HSE06-D3//r²SCAN+rVV10 run on SiMe2(NMe2)2 adsorbed on fluorinated rutile TiO2(110), with 5.2 terminal F and 5.2 bridging F per nm², coverage 0.87 per nm², intact (remark: not checked against measurements; its spin isn't that in which it was relaxed; the program warned about an electronic state; the gap nearly closes, so it's sensitive to the cell and method; depends on the slab's thickness; the surface is metastable, as it has a lower form) finished: adsorbate binding energy Eb (more negative = stronger binding) = -0.88 eV
rev-vdW-DF2//r²SCAN+rVV10 run on HNMe2 adsorbed on AlN(10-10), with one OH on each top Al and one H on each top N, molecularly adsorbed at 1.08 per nm² (remark: not checked against measurements; the surface is metastable, as it has a lower form) finished: adsorbate binding energy Eb (more negative = stronger binding) = -0.63 eV